First-principles data

Si(100)-(2×1) surface with two H per dimer (one on each atom) versus an amorphous SiO2 surface with 4.1 OH sites per nm², initial uptake of PCl3 with no inhibitor, precursor partial pressure 10 Pa by transition-state theory on optB88-vdW//r²SCAN+rVV10 (no better than guessing on published processes) (remark: r2SCAN+rVV10 missed its lab check on sticking probabilities; first steps on ideal surfaces, not a film's selectivity; one patch of a glass that a learned potential made; the limits are for a further step that takes 1 s or no time; the slab has a lower form; this approach missed its lab check on selectivity) → lower bound on log10 of the ratio of the uptake rate on H-terminated Si to that on SiO2 at 400 °C -4.2, lower bound on log10 of the ratio of the uptake rate on H-terminated Si to that on SiO2 at 500 °C -3.8, lower bound on log10 of the ratio of the uptake rate on H-terminated Si to that on SiO2 at 600 °C -4.0, log₁₀ of the H-terminated Si to SiO2 uptake-rate ratio at 400 °C (upper limit) -0.1, log₁₀ of the H-terminated Si to SiO2 uptake-rate ratio at 500 °C (upper limit) 0.0, log₁₀ of the H-terminated Si to SiO2 uptake-rate ratio at 600 °C (upper limit) 0.0